Computed values

Crystal	System	Method	Remark	Infrared band strength per cell for out-of-plane polarisation [km/mol]
(101) surface of α-cristobalite SiO2 with 4.9 Q³ silanols/nm²	band of the O-H stretch of hydrogen-bonded OH bonded to Hf and Si (one mode per cell) at the reacting site after the step O-H* + HfI4 → O-HfI3* + HI, slab model with a cell area of 1.6 nm²	HSE06-D3(BJ)	not checked against measurements; the product may have lower forms	0.0